DFT results

At the HSE06 ΔSCF on r2SCAN+rVV10 geometries level, a surface Zn atom (bonded to 4 O, and to N of the adsorbate; 1.1 Å below the adsorbate-free surface's top heavy atom) beside the adsorbed product of the step O-H* + Sn(iPr)(NMe2)3 → O-Sn(iPr)(NMe2)2* + HNMe2 on hydroxylated wz-ZnO(0001) (5.6 μ-OH nm⁻²) (adsorbate coverage of 0.92 per nm²) (remark: its lab check passed, but had no case like this; the slab has an unscreened polarization field; the slab's own field lowers the top's lines by roughly 0.2 eV against the substrate's; its calibration, in a metal, may not carry over; the product may have lower forms) shows a Zn 2p3/2 binding energy (referenced to the vacuum level of the adsorbate-free surface, calibrated to one measured line) of 1024.00 eV.